{"formula": "pair of neutral Si and Ga atoms in vacuum", "case": "lowest electronic state found, relative to the separated-atom limit", "xc": "scalar-relativistic Hartree-Fock", "remark": "not checked against measurements", "interaction energy at a separation of 1.8 Å [eV]": 1.896, "interaction energy at a separation of 2 Å [eV]": -0.303, "interaction energy at a separation of 2.2 Å [eV]": -1.225}
{"formula": "Ru", "sg": "P6_3/mmc", "case": "Cl in an interstitial position, at 1 bar Cl2, assuming no compound formation", "xc": "RPBE on rescaled r2SCAN geometries", "remark": "not checked against measurements; the small cell strains the interstitial, raising its energy", "log10 of the chlorine solubility (atoms per host atom) at 100 °C": -98.6, "log10 of the chlorine solubility (atoms per host atom) at 400 °C": -56.8, "log10 of the chlorine solubility (atoms per host atom) at 800 °C": -37.4}
{"formula": "wurtzite GaN", "sg": "P63mc", "case": "vacancy of Ga, in its lowest form at each charge", "xc": "DFT-r2SCAN", "remark": "not checked against measurements", "lowest eigenvalue of the elastic dipole tensor in charge state -1, with the Fermi level at the VBM (positive for lattice expansion) [eV]": 0.9, "intermediate principal double-force moment of the defect (elastic dipole, positive = expansive), charge -1, Fermi level at the top of the valence band [eV]": 1.0, "P1 in the -1 charge state for EF = Ev (elastic dipole principal values ordered P1 ≥ P2 ≥ P3, positive for dilatation of the crystal) [eV]": 6.4}
{"formula": "Ge", "sg": "Fd-3m", "case": "Ga on Ge's site at the 30° Shockley partial, Burgers vector 1/6⟨112⟩, line along ⟨110⟩, glide plane (111), core structure: glide set, with its core atoms paired along the line, one defect per 16.1 Å of line", "xc": "DFT-r2SCAN", "nearest-neighbor distance of Ga in bulk, q = -1 [Å]": 2.43, "Löwdin atomic charge on Ga in the bulk (q = -1) [e]": -0.12}
{"formula": "pair of neutral O and Se atoms in vacuum", "case": "lowest electronic state found, relative to the separated-atom limit", "xc": "scalar-relativistic Hartree-Fock", "remark": "not checked against measurements", "interaction energy at a separation of 1 Å [eV]": 36.94, "interaction energy at a separation of 1.1 Å [eV]": 18.98, "interaction energy at a separation of 1.2 Å [eV]": 8.715, "interaction energy at a separation of 1.3 Å [eV]": 3.073, "interaction energy at a separation of 1.4 Å [eV]": 0.190, "interaction energy at a separation of 1.5 Å [eV]": -1.053}
{"formula": "Ge3Zr5", "sg": "P6_3/mcm", "case": "r2SCAN-relaxed structure", "xc": "DFT-HSE06", "ρ₀λ product along a (constant mean free path approximation) [×10⁻¹⁶ Ω m²]": 32.7, "ρ₀λ product along c (constant mean free path approximation) [×10⁻¹⁶ Ω m²]": 19.5, "ρλ product (constant mean free path, from the direction-averaged conductivity) [×10⁻¹⁶ Ω m²]": 26.7}
{"formula": "gaseous Ta(SH)4", "case": "name: tetrakis(sulfanyl)tantalum", "xc": "ωB97M-V without VV10//ωB97X-D3(BJ)", "remark": "not checked against measurements", "mean static electronic polarizability ⟨α⟩ [Å^3]": 19.9}
{"formula": "TiSi2", "sg": "Fddd", "case": "Al on Si's site, rich limits set by the pure elements or spontaneous vacancies, ignoring other compounds", "xc": "optB86b-vdW on r2SCAN geometries", "remark": "not checked against measurements", "E_sol(Al), Ti-rich, μ_Al = E_bulk(Al) [eV]": -0.42, "E_sol(Al), Si-rich, μ_Al = E_bulk(Al) [eV]": 0.40}
{"formula": "surface reaction CH3CH2CHCH2_ads → CH3CHCHCH2_ads + H_ads on single-crystal Rh(111)", "xc": "harmonic transition-state theory on RPBE//rev-vdW-DF2", "log10 of the forward rate coefficient in s⁻¹ at 200 °C": 9.8, "log10 of the forward rate coefficient in s⁻¹ at 300 °C": 10.3, "log10 of the forward rate coefficient in s⁻¹ at 400 °C": 10.7, "log10 kb (s⁻¹ per site, unit coverages) at 300 °C": 6.5, "log10 of the fraction of gas-phase collisions with the surface that lead to reaction at 300 °C": -6.4}
{"formula": "BN", "sg": "F-43m", "case": "Zn on B's site, charge -1", "xc": "r2SCAN + T-matrix", "remark": "not checked against measurements; the defect's scattering is probably a little low; a weak resonance can come from the cell's size", "resonant frequency of phonon–defect scattering [THz]": 6.8}
{"formula": "the reaction SiCl2CH3* → CH3* + SiCl2* on Mo(110)", "xc": "harmonic transition-state theory on r2SCAN+rVV10//rev-vdW-DF2", "remark": "the same calculation in rev-vdW-DF2 missed its lab check on barriers; the barrier may be far too high, as the path may not begin at the reactant's lowest pose; further bonds break past the saddle", "log10 of the forward rate coefficient in s⁻¹ at 200 °C": -16.2, "log10 of the forward rate coefficient in s⁻¹ at 300 °C": -11.2, "log10 of the forward rate coefficient in s⁻¹ at 400 °C": -7.6, "log10 kb (s⁻¹ per site, unit coverages) at 300 °C": -11.4}
{"formula": "InGaZnO4 (R3m) with F on 6.25% of the O sites (3.1×10²¹ cm⁻³)", "case": "crystal with Ga and Zn in separate layers, periodic array of neutral dopants, site beside 1 Ga and 3 Zn, at the undoped r2SCAN lattice, site symmetry 3m, no spin-orbit coupling", "xc": "DFT-r2SCAN", "remark": "not checked against measurements; another form is close in energy, and other methods may prefer it", "VBM shift upon doping, with host-core alignment [eV]": -0.276, "fraction of spectral weight preserved at the valence band edge [%]": 70, "projection of the VBM state onto F [%]": 0.9, "doping-induced conduction band edge shift (aligned at the host cores) [eV]": -0.190, "conduction-band-edge spectral weight after doping [%]": 98, "projection of the CBM state onto F [%]": 0.9}
{"formula": "pair of neutral Ca and Se atoms in vacuum", "case": "lowest electronic state found, relative to the separated-atom limit", "xc": "scalar-relativistic ωB97M-V", "remark": "not checked against measurements", "interaction energy at a separation of 0.6 Å [eV]": 694.0, "interaction energy at a separation of 0.7 Å [eV]": 425.9, "interaction energy at a separation of 0.8 Å [eV]": 276.1, "interaction energy at a separation of 0.9 Å [eV]": 182.5, "interaction energy at a separation of 1 Å [eV]": 120.7, "interaction energy at a separation of 1.1 Å [eV]": 79.68}
{"formula": "one antimony atom on an unsupported, defect-free monolayer of 1T-HfS2", "case": "at the top of the penetration barrier", "xc": "r2SCAN+rVV10", "deformation energy, E_def, of the 2D sheet [eV]": 4.88}
{"formula": "gas-phase dissociation IrCp → Ir + Cp", "xc": "B2GP-PLYP-D3(BJ)//ωB97X-D3(BJ)", "remark": "not checked against measurements; includes a large, rough spin-orbit shift", "BDE at 0 K [eV]": 3.08}
{"formula": "InAl7N8", "sg": "Cm", "case": "Mn on Al's site, an ordered alloy, on the 4b site with 4 N neighbours at a mean 1.90 Å, with the pure elements as reservoirs", "xc": "rev-vdW-DF2 with HSE06 band edges", "remark": "not checked against measurements", "formation energy with the Fermi level at midgap [eV]": 3.33, "q minimizing the formation energy E_f(q) at EF = Eg/2 above the VBM [e]": 0.00}